Calculated properties

With MS2, we obtain for WC-type niobium nitride in P6̄m2, hexagonal (+1.5% shear strain between [1-100] and [0001]) a density of states within about 0.2 eV of the Fermi energy of 0.092 states/eV per atom.